| formula | system | method | remark | elastic modulus C44 [GPa] | elastic modulus C55 [GPa] | elastic modulus C66 [GPa] |
|---|---|---|---|---|---|---|
| polar orthorhombic Hf0.25Zr0.75O2 (space group 29) with cation-site Y at 12.5% and compensating O vacancies on 3.12% of the O sublattice | zero external stress, one Zr21Hf7Y4O62 SQS supercell, one domain, index 1 for the long axis and 3 for the polar axis, pointing along P relative to fluorite | r2SCAN+rVV10 | not checked against measurements; a more distorted form of the stress-free polar phase is lower | 62 | 63 | 99 |
| polar orthorhombic (Pca21) HfO2 with La on 3.12% of the cation sites and F on 1.56% of the anion sites | stress-free, one quasi-random Hf31LaO63F cell, single domain, axis 1 the long one and 3 along the polarization as counted from fluorite | DFT-LDA | not checked against measurements | 93 | 98 | 137 |
| polar orthorhombic (Pca21) HfO2 with La on 6.25% of the cation sites and Ta on 6.25% of the cation sites | (001) film at 0% biaxial strain, one quasi-random Hf28La2Ta2O64 cell, single domain, axis 1 the long one and 3 along the polarization as counted from fluorite | r2SCAN+rVV10 | not checked against measurements | 93 | 89 | 129 |
| polar orthorhombic HfO2 (space group 29) with cation-site In at 6.25% and compensating O vacancies on 1.56% of the O sublattice | single-domain (111) epitaxial film at 0% in-plane biaxial strain, single Hf30In2O63 SQS, 1 ∥ long axis, 3 ∥ polarization defined relative to the fluorite phase | r²SCAN | not checked against measurements | 90 | 84 | 120 |
| polar o-ZrO2 co-doped on the cation sublattice with Y (6.25%) and Nb (6.25%) | single-domain (001) epitaxial film at -2% in-plane biaxial strain, single Zr28Y2Nb2O64 SQS, 1 ∥ long axis, 3 ∥ polarization defined relative to the fluorite phase | DFT-LDA | not checked against measurements | 86 | 99 | 144 |
| polar orthorhombic HfO2 (space group 29) with cation-site Ca at 3.12% and compensating O vacancies on 1.56% of the O sublattice | zero external stress, one Hf31CaO63 SQS supercell, one domain, index 1 for the long axis and 3 for the polar axis, pointing along P relative to fluorite | GGA-PBEsol | not checked against measurements | 86 | 84 | 121 |
| polar orthorhombic Hf0.5Zr0.5O2 (space group 29) with cation-site Be at 3.12% and compensating O vacancies on 1.56% of the O sublattice | single-domain (001) epitaxial film at -2% in-plane biaxial strain, single Zr16Hf15BeO63 SQS, 1 ∥ long axis, 3 ∥ polarization defined relative to the fluorite phase | r2SCAN+rVV10 | not checked against measurements | 90 | 88 | 132 |
| polar orthorhombic Hf0.5Zr0.5O2 (space group 29) with cation-site Ca at 3.12% and compensating O vacancies on 1.56% of the O sublattice | single-domain (001) epitaxial film at -3% in-plane biaxial strain, single Zr16Hf15CaO63 SQS, 1 ∥ long axis, 3 ∥ polarization defined relative to the fluorite phase | GGA-PBEsol | not checked against measurements | 85 | 93 | 136 |
| polar orthorhombic (Pca2_1) ZrO2, La on 6.25% of cation sites, Al on 6.25% of cation sites, compensating O vacancies on 3.12% of O sites | zero external stress, one Zr28La2Al2O62 SQS supercell, one domain, index 1 for the long axis and 3 for the polar axis, pointing along P relative to fluorite | r²SCAN | not checked against measurements; the polar phase is strongly distorted | 58 | 46 | 76 |
| ZrO2 (Pca2₁) | biaxially strained (+3%) (111) film, monodomain state, direction 1 the long axis and direction 3 the polar axis, with P measured from fluorite | r2SCAN+rVV10 | not checked against measurements | 74 | 44 | 88 |
| strontium-substituted ZrO2 in the ferroelectric o-phase (Pca21) with a cation doping level of 6.25%, a compensating vacancy concentration of 3.12% of O sites and sequential dopant filling of adjacent (001) cation layers | zero stress, Zr30Sr2O62 supercell, single domain, axis 1 ∥ long axis, axis 3 ∥ P (fluorite reference) | DFT-LDA | not checked against measurements | 73 | 69 | 97 |
| polar orthorhombic (Pca21) HfO2 with Si on 6.25% of the cation sites | (111) film at -2% biaxial strain, one quasi-random Hf30Si2O64 cell, single domain, axis 1 the long one and 3 along the polarization as counted from fluorite | r²SCAN | not checked against measurements | 89 | 33 | 109 |
| polar orthorhombic (Pca2_1) HfO2, Al on 12.5% of cation sites, Ge on 6.25% of cation sites, compensating O vacancies on 3.12% of O sites | zero external stress, one Hf26Al4Ge2O62 SQS supercell, one domain, index 1 for the long axis and 3 for the polar axis, pointing along P relative to fluorite | r²SCAN | not checked against measurements; the polar phase is strongly distorted | 67 | 40 | 73 |
| polar orthorhombic HfO2 (space group 29) with cation-site Sm at 18.8% and compensating O vacancies on 4.69% of the O sublattice | zero external stress, one Hf26Sm6O61 SQS supercell, one domain, index 1 for the long axis and 3 for the polar axis, pointing along P relative to fluorite | r2SCAN+rVV10 | not checked against measurements; the polar phase is strongly distorted | 79 | 67 | 81 |
| polar orthorhombic (Pca21) ZrO2 with Gd on 12.5% of the cation sites and Ta on 12.5% of the cation sites | stress-free, one quasi-random Zr24Gd4Ta4O64 cell, single domain, axis 1 the long one and 3 along the polarization as counted from fluorite | r²SCAN | not checked against measurements | 78 | 65 | 108 |
| polar orthorhombic (Pca2_1) ZrO2, Ca on 3.12% of cation sites, compensating O vacancies on 1.56% of O sites, uncompensated O vacancies on 3.12% of O sites | zero external stress, one Zr31CaO61 SQS supercell, one domain, index 1 for the long axis and 3 for the polar axis, pointing along P relative to fluorite | DFT-LDA | not checked against measurements | 77 | 80 | 111 |
| polar orthorhombic Hf0.5Zr0.5O2 (space group 29) with cation-site Gd at 12.5% and compensating O vacancies on 3.12% of the O sublattice | single-domain (001) epitaxial film at -2% in-plane biaxial strain, single Hf14Zr14Gd4O62 SQS, 1 ∥ long axis, 3 ∥ polarization defined relative to the fluorite phase | r2SCAN+rVV10 | not checked against measurements | 77 | 75 | 109 |
| polar orthorhombic HfO2 (space group 29) with cation-site Be at 3.12% and compensating O vacancies on 1.56% of the O sublattice | single-domain (001) epitaxial film at -2% in-plane biaxial strain, single Hf31BeO63 SQS, 1 ∥ long axis, 3 ∥ polarization defined relative to the fluorite phase | r²SCAN | not checked against measurements | 95 | 95 | 141 |
| Ta,N-codoped polar orthorhombic Hf0.5Zr0.5O2 (Pca2₁) with Ta on 3.12% of cation sites and N on 1.56% of anion sites | zero external stress, one Zr16Hf15TaO63N SQS supercell, one domain, index 1 for the long axis and 3 for the polar axis, pointing along P relative to fluorite | r²SCAN | not checked against measurements | 91 | 88 | 128 |
| W-substituted orthorhombic Pca2_1 HfO2 (W on 6.25% of cation sites) compensated by vacancies on 3.12% of cation sites | zero external stress, one Hf29W2O64 SQS supercell, one domain, index 1 for the long axis and 3 for the polar axis, pointing along P relative to fluorite | GGA-PBEsol | not checked against measurements | 83 | 85 | 122 |
| Pca2₁ Hf0.5Zr0.5O2 with 6.25% Si on the cation sites | single-domain (111) epitaxial film at 0% in-plane biaxial strain, single Hf15Zr15Si2O64 SQS, 1 ∥ long axis, 3 ∥ polarization defined relative to the fluorite phase | r2SCAN+rVV10 | not checked against measurements | 81 | 31 | 96 |
| yttrium-substituted ZrO2 in the ferroelectric o-phase (Pca21) with a cation doping level of 12.5%, a compensating vacancy concentration of 3.12% of O sites and sequential dopant filling of adjacent (001) cation layers | zero stress, Zr28Y4O62 supercell, single domain, axis 1 ∥ long axis, axis 3 ∥ P (fluorite reference) | GGA-PBEsol | not checked against measurements; the polar phase is strongly distorted | 59 | 56 | 75 |
| polar orthorhombic (Pca21) HfO2 | (011) film at +2% biaxial strain, single domain, axis 1 the long one and 3 along the polarization as counted from fluorite | GGA-PBEsol | not checked against measurements | 88 | 73 | 119 |
| polar orthorhombic ZrO2 (space group 29) with cation-site Zn at 3.12% and compensating O vacancies on 1.56% of the O sublattice | single-domain (111) epitaxial film at +2% in-plane biaxial strain, single Zr31ZnO63 SQS, 1 ∥ long axis, 3 ∥ polarization defined relative to the fluorite phase | DFT-LDA | not checked against measurements | 68 | 61 | 93 |
| polar orthorhombic (Pca21) Hf0.5Zr0.5O2 with Y on 6.25% of the cation sites and Ta on 6.25% of the cation sites | (001) film at -2% biaxial strain, one quasi-random Hf14Zr14Y2Ta2O64 cell, single domain, axis 1 the long one and 3 along the polarization as counted from fluorite | r²SCAN | not checked against measurements | 92 | 98 | 145 |
| polar o-phase of Hf0.5Zr0.5O2 (Pca2_1) with Ge substituting 6.25% of the cations and 1.56% of the O sites left vacant without charge compensation | zero external stress, one Hf15Zr15Ge2O63 SQS supercell, one domain, index 1 for the long axis and 3 for the polar axis, pointing along P relative to fluorite | HSE | not checked against measurements | 83 | 69 | 107 |
| polar orthorhombic (Pca2_1) Hf0.5Zr0.5O2, Y on 12.5% of cation sites, Ge on 6.25% of cation sites, compensating O vacancies on 3.12% of O sites | zero external stress, one Hf13Zr13Y4Ge2O62 SQS supercell, one domain, index 1 for the long axis and 3 for the polar axis, pointing along P relative to fluorite | GGA-PBEsol | not checked against measurements | 56 | 61 | 90 |
| polar orthorhombic Hf0.5Zr0.5O2 (space group 29) with cation-site Ga at 12.5% and compensating O vacancies on 3.12% of the O sublattice | single-domain (001) epitaxial film at 0% in-plane biaxial strain, single Hf14Zr14Ga4O62 SQS, 1 ∥ long axis, 3 ∥ polarization defined relative to the fluorite phase | r²SCAN | not checked against measurements; the polar phase is strongly distorted | 71 | 52 | 81 |
| polar orthorhombic (Pca21) Hf0.5Zr0.5O2 with Ge on 6.25% of the cation sites | (111) film at +2% biaxial strain, one quasi-random Hf15Zr15Ge2O64 cell, single domain, axis 1 the long one and 3 along the polarization as counted from fluorite | GGA-PBEsol | not checked against measurements | 74 | 24 | 84 |
| polar orthorhombic (Pca21) Hf0.5Zr0.5O2 with Mn on 6.25% of the cation sites and compensating vacancies on 3.12% of the O sites | stress-free, one quasi-random Hf15Zr15Mn2O62 cell, single domain, axis 1 the long one and 3 along the polarization as counted from fluorite | r2SCAN+rVV10 | not checked against measurements | 80 | 78 | 111 |
| Pca2_1 ZrO2:Ge (6.25% of cation sites) with the dopants placed in successive adjacent cation planes perpendicular to the polar phase's c axis | zero stress, Zr30Ge2O64 supercell, single domain, axis 1 ∥ long axis, axis 3 ∥ P (fluorite reference) | GGA-PBEsol | not checked against measurements | 70 | 61 | 99 |
| polar orthorhombic (Pca21) HfO2 with Ce on 12.5% of the cation sites, with the dopants filling adjacent cation planes in turn, normal to the polar phase's b axis | stress-free, Hf28Ce4O64 cell, single domain, axis 1 the long one and 3 along the polarization as counted from fluorite | HSE | not checked against measurements | 89 | 80 | 118 |